Calculated properties

formula, system, theory, remark, shortest bond length Cl-Mo (to the surface) [Å], longest bond length Cl-Mo (to the surface) [Å], height above the adsorbate-free surface's top heavy atom [Å]
adsorbate-free Mo (110) facet, "Cl atom (bonded to 3 Mo of the surface; one of 2 alike) of the adsorbed product of the step SiH2Cl* → SiH2* + Cl* (earlier: SiH2Cl2 dissociates at its bond to Cl), surface coverage 0.89 nm⁻²", r²SCAN+rVV10, the product may have lower forms, 2.50, 2.61, 1.9